Simulation summary

Task: estimate the RPBE result for the Au-In compound AuIn2 [#225] (remark: not checked against measurements).
Answer: ρ₀λ product (constant mean free path approximation) 12.1 ×10⁻¹⁶ Ω m²

Q: What does LAK give for In4PbBi3 [I4/mcm] (r2SCAN structure) (remark: without dispersion, so weakly bound layers or chains may lie too far apart)?
A: The ρ₀λ product along a (constant mean free path approximation) is 17.8 ×10⁻¹⁶ Ω m², the ρ₀λ product along c (constant mean free path approximation) is 58.1 ×10⁻¹⁶ Ω m² and the ρ·λ (constant-MFP model, with ρ taken as 3/Tr σ) is 23.2 ×10⁻¹⁶ Ω m².

Task: estimate the LAK result for Ni2AuSn4 [R-3m] (r2SCAN structure).
Answer: ρ₀λ product along a (constant mean free path approximation) 11.3 ×10⁻¹⁶ Ω m², ρ₀λ product along c (constant mean free path approximation) 29.5 ×10⁻¹⁶ Ω m² and ρ·λ (constant-MFP model, with ρ taken as 3/Tr σ) 14.2 ×10⁻¹⁶ Ω m²

Q: What does PBEsol give for Y3Pd2Si3 (yttrium palladium silicide) [#63] (r2SCAN-optimized geometry with lattice parameters a < b < c)?
A: The ρ₀λ product along a (constant mean free path approximation) is 24.9 ×10⁻¹⁶ Ω m², the ρλ along the b axis at constant λ is 25.3 ×10⁻¹⁶ Ω m², the ρ₀λ product along c (constant mean free path approximation) is 69.8 ×10⁻¹⁶ Ω m² and the ρ·λ (constant-MFP model, with ρ taken as 3/Tr σ) is 31.9 ×10⁻¹⁶ Ω m².

Q: What does HSE06 give for ScIr3B4 (scandium iridium boride) [#176] (cell and coordinates from the r²SCAN meta-GGA)?
A: The ρ₀λ product along a (constant mean free path approximation) is 69.6 ×10⁻¹⁶ Ω m², the ρ₀λ product along c (constant mean free path approximation) is 48.9 ×10⁻¹⁶ Ω m² and the ρ·λ (constant-MFP model, with ρ taken as 3/Tr σ) is 61.0 ×10⁻¹⁶ Ω m².

Task: estimate the HSE06 result for β-NiAl (remark: not checked against measurements).
Answer: ρ₀λ product (constant mean free path approximation) 7.26 ×10⁻¹⁶ Ω m²

Q: What does r2SCAN+SOC give for Pd2Sb (palladium antimonide) [#36] (r2SCAN-optimized geometry with lattice parameters a < c < b)?
A: The ρ₀λ product along a (constant mean free path approximation) is 25.7 ×10⁻¹⁶ Ω m², the ρλ along the b axis at constant λ is 28.7 ×10⁻¹⁶ Ω m², the ρ₀λ product along c (constant mean free path approximation) is 31.2 ×10⁻¹⁶ Ω m² and the ρ·λ (constant-MFP model, with ρ taken as 3/Tr σ) is 28.4 ×10⁻¹⁶ Ω m².

Q: What does LAK give for the Y-Ni-Bi compound Y5Ni2Bi [#140] (cell and coordinates from the r²SCAN meta-GGA)?
A: The ρ₀λ product along a (constant mean free path approximation) is 30.6 ×10⁻¹⁶ Ω m², the ρ₀λ product along c (constant mean free path approximation) is 29.5 ×10⁻¹⁶ Ω m² and the ρ·λ (constant-MFP model, with ρ taken as 3/Tr σ) is 30.2 ×10⁻¹⁶ Ω m².

Q: What does r2SCAN+SOC give for La2Ni2I (lanthanum nickel iodide) [#187] (cell and coordinates from the r²SCAN meta-GGA) (remark: without dispersion, so weakly bound layers or chains may lie too far apart)?
A: The ρ₀λ product along a (constant mean free path approximation) is 18.3 ×10⁻¹⁶ Ω m², the ρ₀λ product along c (constant mean free path approximation) is 58.7 ×10⁻¹⁶ Ω m² and the ρ·λ (constant-MFP model, with ρ taken as 3/Tr σ) is 23.7 ×10⁻¹⁶ Ω m².

Q: What does LAK give for SrRh2Ge2 (strontium rhodium germanide) [#139] (cell and coordinates from the r²SCAN meta-GGA)?
A: The ρ₀λ product along a (constant mean free path approximation) is 24.3 ×10⁻¹⁶ Ω m², the ρ₀λ product along c (constant mean free path approximation) is 16.7 ×10⁻¹⁶ Ω m² and the ρ·λ (constant-MFP model, with ρ taken as 3/Tr σ) is 21.1 ×10⁻¹⁶ Ω m².

Q: What does TASK give for A15 Mo3Al (remark: not checked against measurements)?
A: The ρ₀λ product (constant mean free path approximation) is 14.6 ×10⁻¹⁶ Ω m².

Q: What does HSE06 give for Zr2InN [P63/mmc] (r2SCAN structure)?
A: The ρ₀λ product along a (constant mean free path approximation) is 19.6 ×10⁻¹⁶ Ω m², the ρ₀λ product along c (constant mean free path approximation) is 16.2 ×10⁻¹⁶ Ω m² and the ρ·λ (constant-MFP model, with ρ taken as 3/Tr σ) is 18.3 ×10⁻¹⁶ Ω m².

Q: What does HSE06 give for parkerite-type Ni3Bi2Se2 (r2SCAN-relaxed structure, c < b < a)?
A: The ρ·λ (constant-MFP model, with ρ taken as 3/Tr σ) is 22.3 ×10⁻¹⁶ Ω m².

Task: estimate the PBEsol result for BaMg4Ge3 (barium magnesium germanide) [#123] (cell and coordinates from the r²SCAN meta-GGA).
Answer: ρ₀λ product along a (constant mean free path approximation) 59.5 ×10⁻¹⁶ Ω m², ρ₀λ product along c (constant mean free path approximation) 99.4 ×10⁻¹⁶ Ω m² and ρ·λ (constant-MFP model, with ρ taken as 3/Tr σ) 68.7 ×10⁻¹⁶ Ω m²

Task: estimate the r2SCAN result for the Zr-Au-In compound Zr2Au2In [#127] (cell and coordinates from the r²SCAN meta-GGA).
Answer: ρ₀λ product along a (constant mean free path approximation) 26.7 ×10⁻¹⁶ Ω m², ρ₀λ product along c (constant mean free path approximation) 12.0 ×10⁻¹⁶ Ω m² and ρ·λ (constant-MFP model, with ρ taken as 3/Tr σ) 19.0 ×10⁻¹⁶ Ω m²

Task: estimate the HSE06 result for B2 LiPd (cell and coordinates from the r²SCAN meta-GGA).
Answer: ρ₀λ product (constant mean free path approximation) 10.8 ×10⁻¹⁶ Ω m²

Task: estimate the r2SCAN result for cubic CuIr2S4 (cell and coordinates from the r²SCAN meta-GGA).
Answer: ρ₀λ product (constant mean free path approximation) 24.8 ×10⁻¹⁶ Ω m²

Task: estimate the r2SCAN+SOC result for MgNi2Sn [Fm-3m] (r2SCAN structure).
Answer: ρ₀λ product (constant mean free path approximation) 8.24 ×10⁻¹⁶ Ω m²

Task: estimate the HSE06 result for NbNiSi (niobium nickel silicide) [#62] (structure optimized with r2SCAN, axes chosen so that c > a > b).
Answer: ρ₀λ product along a (constant mean free path approximation) 13.7 ×10⁻¹⁶ Ω m², ρλ along the b axis at constant λ 28.7 ×10⁻¹⁶ Ω m², ρ₀λ product along c (constant mean free path approximation) 20.1 ×10⁻¹⁶ Ω m² and ρ·λ (constant-MFP model, with ρ taken as 3/Tr σ) 19.0 ×10⁻¹⁶ Ω m²

Task: estimate the HSE06 result for SrAu2Si2 (strontium gold silicide) [#139] (cell and coordinates from the r²SCAN meta-GGA).
Answer: ρ₀λ product along a (constant mean free path approximation) 16.3 ×10⁻¹⁶ Ω m², ρ₀λ product along c (constant mean free path approximation) 12.4 ×10⁻¹⁶ Ω m² and ρ·λ (constant-MFP model, with ρ taken as 3/Tr σ) 14.8 ×10⁻¹⁶ Ω m²

Task: estimate the LAK result for Ba2Cu3P4 (barium copper phosphide) [#72] (relaxed using the r2SCAN functional, c the shortest axis and b the longest).
Answer: ρ₀λ product along a (constant mean free path approximation) 23.0 ×10⁻¹⁶ Ω m², ρλ along the b axis at constant λ 43.4 ×10⁻¹⁶ Ω m², ρ₀λ product along c (constant mean free path approximation) 29.7 ×10⁻¹⁶ Ω m² and ρ·λ (constant-MFP model, with ρ taken as 3/Tr σ) 29.9 ×10⁻¹⁶ Ω m²

Task: estimate the r2SCAN+SOC result for Mo3B2 (molybdenum boride) [#127] (cell and coordinates from the r²SCAN meta-GGA).
Answer: ρ₀λ product along a (constant mean free path approximation) 8.42 ×10⁻¹⁶ Ω m², ρ₀λ product along c (constant mean free path approximation) 10.6 ×10⁻¹⁶ Ω m² and ρ·λ (constant-MFP model, with ρ taken as 3/Tr σ) 9.03 ×10⁻¹⁶ Ω m²

Q: What does HSE06 give for the La-Ni-In compound La2Ni2In [#127] (cell and coordinates from the r²SCAN meta-GGA)?
A: The ρ₀λ product along a (constant mean free path approximation) is 18.2 ×10⁻¹⁶ Ω m², the ρ₀λ product along c (constant mean free path approximation) is 14.4 ×10⁻¹⁶ Ω m² and the ρ·λ (constant-MFP model, with ρ taken as 3/Tr σ) is 16.7 ×10⁻¹⁶ Ω m².

Task: estimate the LAK result for CrB-type VB [Cmcm] (remark: not checked against measurements).
Answer: ρ₀λ product along a (constant mean free path approximation) 18.3 ×10⁻¹⁶ Ω m², ρλ along the b axis at constant λ 12.2 ×10⁻¹⁶ Ω m², ρ₀λ product along c (constant mean free path approximation) 11.9 ×10⁻¹⁶ Ω m² and (ρ₀λ)_avg, average over transport directions, constant mean free path 13.6 ×10⁻¹⁶ Ω m²